Computed values

Q: What does DFT-r2SCAN give for neutral Cᵢ in hexagonal Zr₄InC₂S [P6̄m2] (32-atom simulation cell) (remark: doubtful: the average over energy may be far from the value at the Fermi level itself, and can even change the other way)?
A: The DOS within ~0.4 eV of E_F is 0.328 states/eV per atom.

Q: What does DFT (LDA) give for Ni_Co in tetragonal CoIn₅ [I4/mcm] (1 out of 4) (remark: doubtful: it includes the strain energy of another functional's geometry)?
A: The energy of substitution is -0.46 eV.